formula	symmetry	case	method	remark	result
methylated amorphous SiO2 (a model of SiOCH), with 2.8 Si-CH3 and 1.4 OH per nm²	-	reaction [C4H10O3Si]H* + RuO4 → [C4H10O3Si]RuO3(OH)* at a full inhibitor layer of butyltrihydroxysilane (bound by Si(nBu)(OH)3 → SiC4H11O3* + H*; 2.8 per nm²), less one molecule per cell,, 1.45 nm² cell, gas at 10 Pa	transition-state theory on rev-vdW-DF2//r2SCAN+rVV10	not checked against measurements; an unconfirmed saddle; one patch of a glass that a learned potential made; the slab may have a lower form; with estimated vibrations	log10 of the rate constant of the reaction from the adsorbed state in s⁻¹ (250 °C) -1.0
third transition state in the aqueous cleavage of the Si-O bond of Si(OSiH3)(OH)2-OSiH3 (a cluster model of SiO2) by water (helped by H2SO4)	-	3 further explicit waters, etchant at 1 mol/L, its parts already together, associative path; at this point: Si-O breaks and H transfer	ωB97M-V/SMD//B3LYP-D4	-	Si-O Wiberg bond order (bond to the leaving group) 0.20; intrinsic atomic orbital charge on the central Si 1.91 e; intrinsic atomic orbital charge on the leaving O -0.87 e
decomposition of surface-bound BCl₂ to surface-bound BCl and chlorine adatom on Ni(111)	-	-	r2SCAN+rVV10//rev-vdW-DF2	not checked against measurements	reaction energy (each species adsorbed separately) -1.01 eV
gas-phase DEA reaction H₂NO + e⁻ → HNO⁻ + H	-	-	ωB97M-V//ωB97X-D3(BJ)	not checked against measurements	thermochemical threshold energy at 0 K 2.39 eV
gas-phase dissociative ionization e⁻ + GaMe2(SH) → GaMe2⁺ + SH + 2 e⁻	-	-	PBE0-D3(BJ)//ωB97X-D3(BJ)	not checked against measurements	thermochemical threshold energy at 0 K 9.68 eV
the gas-phase dissociative ionization e⁻ + BMe2(OAc) → BMe(OAc) + CH3⁺ + 2 e⁻	-	-	CCSD(T)//ωB97X-D3(BJ)	not checked against measurements	thermochemical threshold energy at 0 K 13.31 eV
InGaZnO₄	P2/m, monoclinic	Vac_Ga-Vac_O associate, with its cations ordered, on the O site with 2 Ga + 2 Zn neighbours at a mean 1.99 Å, net spin 2 μB at charge +1 and 1 μB at charge 0	HSE06	one charge is never the lowest (negative U)	transition level above valence band (+1/0) 0.88 eV; transition level below conduction band (+1/0) 2.14 eV
amorphous Ga-Zn-O with Ga:Zn = 1:5	-	Zn atom (bonded to 4 O at 1.94 to 2.08 Å), defect-free, quenched sample 2	LAK on r2SCAN geometries	such values missed their lab check; a learned potential made the glass	quadrupole coupling C_Q of ⁶⁷Zn 23.2 MHz
clean Mo(110)	-	C atom (in CH3; bonded to 3 H, and to 3 Mo of the surface) of the adsorbed product of the step Pt(MeCp)Me3 → Pt(MeCp)Me2* + Me*, coverage 0.89 per nm²	r2SCAN on r2SCAN+rVV10 geometries	the product may have lower forms	Bader charge of C (ground state) -0.62 e; Bader charge of C (with the core hole, counting its charge) -1.29 e; adsorbate's gain of Bader electrons with the core hole (which overstates the charge transfer) 0.70
m-HfO₂(1̄11), clean surface	-	etch step CF3I(g) → CF3 (on 1 Hf and 1 O) + I (on 2 Hf) (CF3I breaking its C-I bond), 1.31 nm² cell	rev-vdW-DF2//r2SCAN+rVV10	not checked against measurements	adsorption energy before reaction (negative if bound) -0.55 eV; reaction energy (from the separated reactants to the product) -2.49 eV
W	Pm3̄n, cubic	ruthenium diffusing by the vacancy mechanism, on W's site, paired with a vacancy of W	r²SCAN	not checked against measurements	migration barrier (in all three dimensions) 3.24 eV; top of the highest hop in which the guest moves (above the lowest guest-vacancy pair) 3.20 eV; solute-vacancy binding energy (positive if they attract) 0.22 eV
a free-standing (110) film of 18 cation layers cut from anatase (I41/amd) TiO2	-	bare	r2SCAN+rVV10	not checked against measurements	effective coordination number in cation layer 1 (counted from the surface, mean of both faces) 4.0; effective coordination number in cation layer 2 (counted from the surface, mean of both faces) 5.4; effective coordination number in cation layer 3 (counted from the surface, mean of both faces) 5.9; effective coordination number in cation layer 4 (counted from the surface, mean of both faces) 5.9; effective coordination number in cation layer 5 (counted from the surface, mean of both faces) 5.9; effective coordination number in cation layer 6 (counted from the surface, mean of both faces) 5.9